Sr-La-Ag compound SrLa₄Ag₅, (110) slab, around 8 angstroms thick, outermost silver swapped out for zinc by HSE06 => calculated energy gap 0.0 eV
stannite-type Cu₂HgSiTe₄ (100) surface, t_film = 6.1 Å by HSE06 => calculated energy gap 1.3 eV
NpPd2Ge2 [I4/mmm], (100) surface, 4.1 Å film by HISS => calculated energy gap 0.0 eV
ordered Mo₀.₅W₀.₅SiGe [Cmmm] by r²SCAN => calculated energy gap 0.0 eV
Sr-Ag-In-Ga compound SrAg₂InGa [Imm2], (010) facet, t_film = 8.9 Å by r²SCAN => calculated energy gap 0.0 eV
WSi₂C₃ (100) surface [Imm2], t_film = 6.1 Å by PBEsol => calculated energy gap 0.0 eV
cobalt platinum oxide (CoPtO₃) [Cmmm] by LDA+SOC => calculated energy gap 0.0 eV
Ga₂AlNAs₂ [Cm] by HSE06 (remark: doubtful) => calculated energy gap 0.2 eV